DFT results

| Crystal | Space group | Theory | Remark | Average electron effective mass [mₑ] |
|---|---|---|---|---|
| Be2Zn4S2Te3Se | C2 | r2SCAN+D3(BJ) | - | 0.21 |
| rubidium lanthanum oxide (RbLaO2) | R-3m | LAK | - | 0.66 |
| Nb-Pt-Ga compound NbPtGa | F-43m | LDA | - | 0.10 |
| Mg2Cd2Se2TeS | P1 | TASK | - | 0.26 |
| MgCd3STe3 | Pm | PBEsol | - | 0.09 |
| indium gallium aluminum selenide (In2GaAlSe4) | C2 | LDA | doubtful | 0.29 |
| CsRb2PF6 | R3 | PBEsol | doubtful: two programs disagree under PBEsol | 1.75 |
| potassium aluminum selenide (KAlSe2) | R-3m | PBEsol | - | 0.36 |
| rubidium strontium tin sulfide (Rb2SrSnS4) | I-42m | r²SCAN | - | 0.42 |
| KAlGe | P-6m2 | PBEsol | doubtful: the gap is so narrow that the bands may be inverted | 0.30 |
| yttrium scandium indium nitride (Y3Sc2In2N7) | I4/mmm | HSE12s | - | 0.29 |
| CuGaC4P3N | R3m | PBEsol | doubtful: it relaxed to a cell whose proportions differ from the given one's by over 8% | 0.96 |
| Ca2SnGeTe4 | P2/m | PBEsol | - | 0.19 |
| ordered Sc0.625Al0.375N | R-3m | HSE06 | - | 0.35 |
| strontium thiogallate (SrGa2S4) | I422 | r²SCAN | - | 0.43 |
| Pb3S2Se | Immm | MS1 | doubtful | 0.16 |
| Zn3PI3 | Pm | PBEsol+U | - | 0.17 |
| cesium mercury indium iodide (CsHgInI6) | P312 | r2SCAN+D4 | doubtful | 0.59 |
| calcium zinc oxide (CaZn3O4) | R-3m | PBEsol | - | 0.24 |
| rubidium indium phosphide (Rb3InP2) | Ibam | r2SCAN+D4+SOC | - | 0.19 |
| silver lead bromide (Ag2PbBr4) | C2/m | r²SCAN | doubtful: it relaxed to a cell whose proportions differ from the given one's by over 8% | 0.50 |
| Na3Sc2AlSb3H3 | R3 | HISS+SOC | doubtful | 1.14 |
| Cs2PbClI2Br3 | Fmm2 | HSE06 | - | 0.32 |
| ordered Sr0.25Ca0.75O | P-43m | r2SCAN+D4 | - | 0.43 |